Simulation summary

CaPdAl [Pbcm, orthorhombic] by r2SCAN -> real part ε1 of the complex permittivity for 633 nm light -6.3, ε″(633 nm) 14
MnFeGa [Pnma, orthorhombic] by r2SCAN (remark: metallic, and in good metals electrons carry most of the heat) -> electronic contribution to the thermal conductivity (WF law, PBEsol, 300 K) 31 W m⁻¹ K⁻¹, bulk-to-shear modulus ratio 1.79, longitudinal sound velocity 5.38 km s⁻¹, shear-wave speed cs 3.04 km s⁻¹, average acoustic velocity 3.38 km s⁻¹, θD 426 K, minimum lattice thermal conductivity κ_min 1.1 W m⁻¹ K⁻¹
BaGa₂(P₂O₇)₂ [P1̄, triclinic] by r2SCAN -> hole mass 13° off [11̄1] 3.2 m0, hole mass 17° off [101̄] 4.7 m0, hole mass 15° off [110] 15 m0
Na₃P₃O₆N₃H₃·H₂O [C2, monoclinic] by r2SCAN -> electron mass 21° off the [101̄] direction 0.52 m0, electron mass 7° off the [101] direction 0.54 m0, me*[010] 0.55 m0